Calculated properties

B2GP-PLYP-D3(BJ)//ωB97X-D3(BJ) gives gaseous NiCl (name: nickel monochloride) (remark: not checked against measurements; spin-contaminated; an electronic state is unsure; not a one-electron transition, so may not be a spectrum's first strong band) a vertical ionisation energy (VIE) of 8.75 eV and a vertical electron affinity (VEA) of 1.61 eV.

ωB97X-D3(BJ) gives gaseous ZrI2⁻ (doublet, anion of: zirconium diiodide) (remark: a ground state's spin is unsure) a ZPE correction of 0.028 eV.

HSE06-D3//r2SCAN+rVV10 predicts that W(CO)6 on the (0001) face of hydroxylated hexagonal La2O3 with 10.0 OH/nm² (molecular adsorption, coverage 0.83 nm⁻²) (remark: not checked against measurements; one of several forms of this termination; the surface is metastable, as it has a lower form; a bond of the surface opens) has an adsorption energy (negative if bound) of -1.79 eV.

r2SCAN+rVV10 predicts that atomic F adsorbed on fluorinated bixbyite In2O3(111), with 3.4 bridging F per nm² (adsorbate loading of 0.56 per nm²) (remark: not checked against measurements; a self-trapped state could be lower; the gap nearly closes, so it's sensitive to the cell and method) has an adsorption energy (negative if bound) of -2.29 eV and an energy of adsorption from half an isolated F2 molecule of -1.43 eV.

scalar-relativistic Hartree-Fock predicts that the beryllium–copper neutral-atom pair in isolation (ΔE = E_pair − ΣE_atom, lowest electronic state identified) (remark: not checked against measurements) has an E_int at R = 0.8 Å of 49.35 eV, an E_int at R = 0.9 Å of 30.36 eV, an E_int at R = 1 Å of 19.54 eV, an E_int at R = 1.1 Å of 13.04 eV, an E_int at R = 1.2 Å of 8.873 eV and an E_int at R = 1.3 Å of 6.065 eV.

HSE06 gives P on O's site in alpha-Al2O3 (space group R-3c) (in its lowest form at each charge) (remark: not checked against measurements) a lowest eigenvalue of the elastic dipole tensor in charge state -1, with the Fermi level at the VBM (positive for lattice expansion) of 20.1 eV, an elastic dipole P_mid (intermediate eigenvalue, positive for outward expansion of the crystal), charge -1, E_F = VBM of 32.8 eV and a largest elastic dipole eigenvalue at charge -1, Fermi energy at the valence-band maximum (positive if the lattice expands) of 41.4 eV.

HSE06 on r2SCAN geometries predicts that an O atom (bonded to 3 Ga and 1 Zn; to 2 Ga and 1 Zn without the defect; 3.16 Å from the defect) at an O vacancy holding one H (charge -1; as H on metal; the missing O was bonded to 2 Ga and 1 Zn; nearest metals Ga at 1.4 Å, Zn at 1.5 Å, Ga at 2.1 Å, Zn at 3.1 Å and Ga at 3.3 Å) in non-crystalline Ga-Zn oxide of metal composition Ga:Zn = 2:1 (remark: such values missed their lab check; a learned potential made the glass; metals trap two of the electrons, and in HSE06 such forms are almost never as stable as charge +1) has a C_Q(¹⁷O) of 1.64 MHz.

r2SCAN+rVV10 predicts that the 180° domain wall on (100) in polar orthorhombic (Pca21) ZrO2 (with the tetragonal pattern reversed and the polar layers in register, strained across the polar axis by 0% along a and -3% along b) (remark: not checked against measurements) has a calculated VBM–CBM gap (of a single domain, on the supercell's k-mesh) of 4.3 eV, a calculated VBM–CBM gap (with the walls, on the supercell's k-mesh) of 4.2 eV, a valence-band edge shift with respect to the single domain of 0.11 eV and a conduction-band edge shift relative to a single domain of -0.04 eV.

HSE06 on r2SCAN geometries gives beta-Ga2O3 (C2/m) containing 3.2×10²¹ hafnium atoms per cubic centimeter in place of 8.33% of its gallium atoms (periodically repeated neutral dopants, site with 6 O neighbors, r2SCAN lattice constants of the pristine host, no SOC) (remark: this method missed its lab check) a calculated doping-induced band gap change between the host-like band edges of -0.027 eV.

CCSD(T)//ωB97X-D3(BJ) predicts that the dissociative (e,2e) reaction of gas-phase CFClI leading to neutral CFI and the Cl⁺ ion (remark: not checked against measurements) has a thermodynamic threshold (T = 0 K) of 15.52 eV.

transition-state theory on rev-vdW-DF2//r2SCAN+rVV10 gives (cyclopentadienyl)trimethoxohafnium adsorbed on a full inhibitor layer of (dimethylamino)trimethylsilane (bound by SiMe3(NMe2) + H* → SiC3H9* + C2H7N; 2.8 per nm²), less one molecule per cell, on amorphous SiO2 with 4.1×10¹⁴ OH/cm² (1.45 nm² supercell, gas pressure 10 Pa) (remark: not checked against measurements; one patch of a glass that a learned potential made; the slab has a lower form; with estimated vibrations) a log10 θ_eq of the intact molecule at 250 °C, neglecting reactions of -9.6.

transition-state theory on rev-vdW-DF2//r2SCAN+rVV10 gives the reaction [C6H5N]H* + Ru(EtCp)2 → [C6H5N]Ru(EtCp)* + EtCpH (Ru(EtCp)2 = bis(ethylcyclopentadienyl)ruthenium) at a full inhibitor layer of aniline (bound by aniline → C6H6N* + ½ H2; 2.0 per nm²), less one molecule per cell, on bare Co(0001) surface (1.47 nm² supercell, gas pressure 10 Pa) (remark: not checked against measurements; with estimated vibrations) a log10 of the surface reaction rate constant relative to the adsorbed state, k in s⁻¹, T = 250 °C of -7.1.

ωB97X-D3(BJ) gives the gas-phase reaction Ru(cyclo[CHCHCHCHN])(EtCp) + SiH(NH2)3 → RuH(cyclo[CHCHCHCHN]) + Si(NH2)3(cyclo[C(CH2CH3)CHCHCHCH]) (second reactant: a molecular model of a hydride on nitride; surface modeled: silicon nitride) a length of the new ruthenium–hydrogen bond in the first reaction product of 1.63 angstrom, a Mayer bond order of the new Ru-H bond in the first product of 0.92, a partial atomic charge (Hirshfeld) on Ru in product 1 of 0.33 e, a d(Si–C) of the new bond in the second product of 1.92 angstrom, a Mayer bond index for the Si-C bond formed in the second product of 0.85 and a Hirshfeld charge on Si in the second product of 0.45 e.

r²SCAN predicts that interstitial O in RuAl (space group Pm-3m) (CsCl type structure, 108-site supercell) has a q_Bader(O) of -1.42 e, a shortest oxygen-aluminum distance of 1.81 angstrom, a nearest-neighbour coordination of oxygen of 6, a V_rel of 7.8 Å^3, a minimum eigenvalue of the force-dipole tensor of 9.2 eV and an intermediate principal value of the double-force tensor of 9.2 eV.

r2SCAN+rVV10 gives EtCOOH adsorbed on amorphous HfO2 with 6.7 OH per nm² (molecular adsorption, coverage 0.84 nm⁻²) (remark: one small patch, and a learned potential made the glass) a shortest adsorbate–surface O–Hf distance of 2.34 angstrom, a shortest H-bond donated by the adsorbate (O–H···O, H···acceptor distance) of 1.57 angstrom, a largest Δd(O-H) on adsorption of 0.058 angstrom and a largest Δd(C-O) on adsorption of -0.047 angstrom.

ωB97X-D3(BJ) predicts that gaseous BH3(SMe2)⁺ (doublet, cation of: (dimethyl sulfide)trihydridoboron) has a ZPE correction of 2.862 eV.